formula; symmetry; functional; remark; result; measured
TlPaF6; P42/m; DFT (r2SCAN); -; calculated band gap E_g 3.3 eV; -
LiCuVF7; C2, no. 5; r2SCAN+U; the magnetic order is undecided; "maximum magnetic moment on an individual atom 0.79 μB; FM stabilisation energy against the most favourable competing order -9 meV per magnetic atom"; -
Rb2PdI4; I4/mmm, no. 139; DFT (r2SCAN); -; atomic volume 46 A^3/atom; -
TlSc5S8; C2/m, no. 12; hybrid DFT (HSE06); -; calculated min. direct gap 2.65 eV; -
RbKI2; R-3m; r2SCAN+rVV10; -; formation energy per atom -1.7 eV atom⁻¹; -
KCuThS3; Cmcm, no. 63; r2SCAN, on the structure from HSEsol; -; high-frequency dielectric constant calculated with r2SCAN 5.20; -
Cs2Co2O5; P1, no. 1; r2SCAN+U; -; magnetic moment per atom 0.0 μB per atom; -
K3Mg4Se4Br3; Pmc21; r2SCANh; -; "calculated min. direct gap 3.98 eV; D_calc 3.05 g/cc; E_hull (compound itself excluded from the hull) 39 meV atom⁻¹"; -
hexagonal Y2O2S; -; hybrid DFT (HSE06); -; calculated band gap E_g 4.1 eV; band gap = 4.7 eV
Cs3Au3SbAs; R3m, no. 160; DFT (r2SCAN); -; magnetic moment per atom 0.0 μB per atom; -
fergusonite YNbO4; C2/c, no. 15; r2SCAN+rVV10; -; "D_calc 5.58 g/cc; E_hull (compound itself excluded from the hull) -118 meV atom⁻¹; E_coh 7.27 eV atom⁻¹"; density = 5.57 g/cm³ (β-fergusonite, calculated from cell)
ThU3N4; P4/mmm; DFT (r2SCAN); -; atomic volume 16 A^3/atom; -
KMg(CO3)(HCO3)·H2O; P21/c, no. 14; PBE0; -; "calculated min. direct gap 7.50 eV; D_calc 2.00 g/cc; E_hull (compound itself excluded from the hull) 29 meV atom⁻¹"; -
CsAlTe2; I4/mcm; r2SCAN+rVV10; -; "D_calc 4.72 g/cc; E_hull (compound itself excluded from the hull) 20 meV atom⁻¹; E_coh 3.36 eV atom⁻¹"; -
TaMoTe4; Pmma, no. 51; r2SCAN+rVV10; -; formation energy per atom -0.3 eV atom⁻¹; -
KPt2Pb; R-3m, no. 166; r2SCAN+rVV10; -; calculated band gap E_g 0.0 eV; -